Simulation summary

At the DFT (r2SCAN) level, orthorhombic MgPd2 in Pnma shows a relative increase in electrical resistivity with temperature at 300 K of 0.36 % per K, a resistivity ρ at T = 77 K of 0.85 μΩ cm, a resistivity of a 8 nm nanowire along the most favorable of the three axes at 300 K of 15 μΩ cm, a current-weighted carrier mean free path ℓ (300 K) of 39 nm, a Drude scattering time τ at 300 K of 46 fs and an electronic thermal conductivity κe at 300 K estimated using the Wiedemann-Franz law of 150 W m⁻¹ K⁻¹.